Simulation summary

According to r²SCAN, ZnPdTeO<sub>6</sub> (P-31c, trigonal) has an electron effective mass m* of 1.40 mₑ.
According to r2SCAN+rVV10, BaGeAs2 (C2/c) has an electron effective mass m* of 0.42 mₑ.
According to r2SCAN+rVV10, Li<sub>2</sub>AgNpCl<sub>8</sub> (P-1, triclinic) has an electron effective mass m* of 2.80 mₑ.
At the r²SCAN level, YZrSbO<sub>6</sub> (P-31c, trigonal) shows an electron effective mass m* of 1.10 mₑ.